{"formula": "rhombohedral AgCuZn2", "sg": "R-3m, rhombohedral", "case": "(11-20) facet, 8.2-Å-thick slab", "xc": "PBEsol", "remark": "doubtful", "near-Fermi-level density of states (DOS, window half-width ≈ 0.2 eV) [states/eV per atom]": 0.302}
{"formula": "trigonal Sr9In3O2", "sg": "P-3m1, trigonal", "case": "neutral In self-interstitial (In_i), supercell size: 28 atoms", "xc": "PBEsol+D3(BJ)", "near-Fermi-level density of states (DOS, window half-width ≈ 0.4 eV) [states/eV per atom]": 0.868}
{"formula": "trigonal ordered InP0.5Sb0.5", "sg": "P3m1, trigonal", "case": "neutral Sb-site vacancy (V_Sb) (site 2 of 3), 36-atom supercell, referenced to the pure elements", "xc": "PBEsol+D3(BJ)", "remark": "doubtful: it includes the strain energy of another functional's geometry", "defect formation energy [eV]": 1.90}
{"formula": "PtTa2Se6", "case": "two-dimensional (2D) nanosheet", "xc": "HSE06", "near-Fermi-level density of states (DOS, window half-width ≈ 0.4 eV) [states/eV per atom]": 0.134}
{"formula": "AlAsSiS", "sg": "P3m1", "case": "sheet, 1 layer", "xc": "HSEsol", "computed energy band gap [eV]": 2.38}
{"formula": "tetragonal LaAgOSe", "sg": "P4/nmm, tetragonal", "case": "(100) facet, 6.1-Å-thick slab", "xc": "LDA", "E_vac − E_VBM [eV]": 3.88}
{"formula": "trigonal In6N2P3As", "sg": "P3m1, trigonal", "case": "C-on-N substitution (C_N) (site 2 of 2), site fraction 1/8", "xc": "PBEsol", "remark": "doubtful: the moment doesn't fit the electron count, so bands are partly filled on this k-mesh", "computed gap between the highest occupied and lowest unoccupied levels [eV]": 0.000}
{"formula": "hexagonal Co3Zn", "sg": "P-6m2, hexagonal", "case": "(11-20) facet, 6.3-Å-thick slab", "xc": "PBEsol+DMFT", "largest persistent d-electron local moment in the paramagnet [Bohr magnetons]": 1.478, "largest instantaneous d-shell magnetic moment [Bohr magnetons]": 1.831, "quasiparticle mass renormalisation": 3.702}